At the PBEsol on r2SCAN geometries level, substitutional Ge on the Ru site in amorphous Ru72B28 (mean value over the sites sampled) (remark: not checked against measurements; a learned potential made the glass) shows a substitution energy (against bulk Ge and bulk Ru) of -0.06 eV.
At the LAK on r2SCAN geometries level, a Ga atom (bonded to 4 O at 1.83 to 1.88 Å) (the 3rd highest in coupling of 3 such) in amorphous gallium-zinc oxide (1:1 Ga:Zn) (sample 6, generated by quenching, no defect introduced) (remark: such values missed their lab check; a learned potential made the glass) shows a quadrupole coupling C_Q of ⁷¹Ga of -17.3 MHz.
According to GGA-PBEsol, the band of the O-H stretch of hydrogen-bonded OH bonded to Si (one mode per cell) at the reacting site after the step O-SiMe3* + AlMe2(OiPr) → O-AlMe(OiPr)* + SiMe4 (earlier: SiMe3(NMe2) binds at O-H and loses NMe2 as HNMe2) on hydroxylated (101) face of α-cristobalite SiO2 with 4.9 OH nm⁻² present as single silanols (1.6 nm² surface cell) (remark: the product may have lower forms) has a mean length of the stretching bonds of 1.037 Å.
According to HSE06 on r2SCAN geometries, an O atom (bonded to 1 In, 1 Ga and 1 Zn; 3.98 Å from the defect) at an O vacancy with one H 2.9 Å away (charge -1; as H on metal; the missing O was bonded to 1 Ga and 2 Zn; the metals nearest to the vacant site are Ga at 1.5 Å, Zn at 1.7 Å, Zn at 1.8 Å, Zn at 2.7 Å and Ga at 3.3 Å) in amorphous InGaZnO_x (In/Ga/Zn molar ratio 1/3/6) (remark: such values missed their lab check; a learned potential made the glass; metals trap two of the electrons, and in HSE06 such forms are almost never as stable as charge +1) has a quadrupole coupling C_Q of ¹⁷O of 5.56 MHz.
At the ωB97X-D3(BJ) level, the gas-phase oxidative addition IrCp + NH3 → IrH(NH2)Cp shows a N-H distance (broken bond, in the product) of 2.33 Å, a N-H Mayer bond order (broken bond, in the product) of 0.02, a Ir-N distance (new bond in the product) of 1.89 Å, a Ir-N Mayer bond order (new bond in the product) of 1.22, a Ir-H distance (new bond in the product) of 1.60 Å and a Ir-H Mayer bond order (new bond in the product) of 0.93.
At the r²SCAN level, a Zn atom (bonded to 4 O; 3.68 Å from the defect) at an O vacancy holding one H (charge +1; as H on metal; the missing O was bonded to 4 In; nearest metals In at 2.1 Å, In at 2.2 Å, In at 2.4 Å, In at 2.7 Å and Zn at 3.0 Å) in amorphous InGaZnO_x (In/Ga/Zn molar ratio 2/1/3) (remark: such values missed their lab check; a learned potential made the glass) shows a quadrupole coupling C_Q of ⁶⁷Zn of 19.4 MHz and a field-gradient asymmetry η of 0.72.
At the PBE0-D3(BJ)//ωB97X-D3(BJ) level, the gas-phase ion-pair formation e⁻ + NbPhCl4 → NbPhCl3⁺ + Cl⁻ + e⁻ (remark: not checked against measurements) shows a thermochemical threshold energy at 0 K of 6.62 eV.
At the HSE06 on r2SCAN geometries level, an O atom (bonded to 1 In, 1 Ga and 1 Zn; 2.97 Å from the defect) at interstitial H (charge +1; as a hydroxyl; nearest metals Zn at 2.3 Å, In at 2.4 Å, Ga at 2.6 Å, In at 2.6 Å and Ga at 2.8 Å) in amorphous InGaZnO_x (In/Ga/Zn molar ratio 1/2/1) (remark: such values missed their lab check; a learned potential made the glass) shows a quadrupole coupling C_Q of ¹⁷O of 4.81 MHz.